Compound, Space group, System, Method, Remark, Result
"fluorine incorporated in place of oxygen in an amorphous oxide of In, Ga and Zn in the atomic ratio 5:1:3", -, "parent site O, CN = 4: Ga (1.88 Å), In (2.16, 2.18, 2.23 Å)", DFT (r2SCAN), a learned potential made the glass; not checked against measurements; one site in one model, "Fermi level, counted upwards from the conduction band minimum, at which the ion takes two electrons and parts into a neutral O vacancy and a distant ion (charge +1) 1.23 eV"
RuO(CH₂CHCHCH₂)* dissociation to Ru(CH₂CHCHCH₂)* + O* on O/Ru(101̄5) with an initial coverage of 8.9 O atoms/nm², -, simulation cell of 1.35 nm² in the surface plane, RPBE//rev-vdW-DF2, "the layer rearranges into a higher form than its reference, and a lower one may exist; the search may have missed a lower arrangement of the layer; the clean surface was searched harder than the layer; it binds differently on the clean surface", "energy of the transition state less that on the clean surface, both relative to the gas 3.39 eV"
monoclinic HfO₂, P2₁/c, "complex formed by magnesium on the hafnium site and a hydrogen interstitial defect (Mg_Hf–Hᵢ), total magnetic moment 1 μB for q = 0 and 0 μB for q = -1", HISS, one charge is never the lowest (negative U); the host also self-traps holes; such values missed their lab check, vertical photoionization energy (hole release from charge 0) 2.95 eV
pristine Ni(111), -, "ordered monolayer of the phosphonic acid C11H23O3P (R-PO(OH)2 → RPO3H* + ½ H2, R = undec-10-enyl)", r2SCAN+rVV10 on rev-vdW-DF2 geometries, this kind of calculation missed its lab check, "packing density with the lowest energy per molecule (out of 3.21, 3.85 and 4.81) 4.81 molecules/nm²"